Calculated properties

Compound  Symmetry  Method  Remark  Formation energy per atom [eV per atom]
ordered Y2Se0.5Te2.5  C2/m  DFT-PBEsol  -  -1.42
Al4AuCo2  Imm2  BLYP  doubtful: it includes the strain energy of another functional's geometry  -0.25